formula  system  functional  remark  decadic logarithm of the rate of uptake on H-terminated Si normalised to that on SiO₂ (lower bound, 400 °C)  decadic logarithm of the rate of uptake on H-terminated Si normalised to that on SiO₂ (lower bound, 500 °C)  decadic logarithm of the rate of uptake on H-terminated Si normalised to that on SiO₂ (lower bound, 600 °C)  upper bound of log₁₀ of the uptake rate on hydrogen-terminated silicon relative to SiO₂ at 400 °C  upper bound of log₁₀ of the uptake rate on hydrogen-terminated silicon relative to SiO₂ at 500 °C  upper bound of log₁₀ of the uptake rate on hydrogen-terminated silicon relative to SiO₂ at 600 °C
H-passivated Si(100)-2×1 surface (one H per dimer atom) relative to amorphous SiO₂ with 4.1 OH groups per nm²  initial uptake of BCl3 with no inhibitor, at 10 Pa precursor  transition-state theory on optB88-vdW//r2SCAN+rVV10 (no better than guessing on published processes)  r2SCAN+rVV10 missed its lab check on sticking probabilities; first steps on ideal surfaces, not a film's selectivity; one patch of a glass that a learned potential made; the limits are for a further step that takes 1 s or no time; the slab has a lower form; this approach missed its lab check on selectivity  -14.5  -13.9  -13.8  -5.4  -4.7  -4.1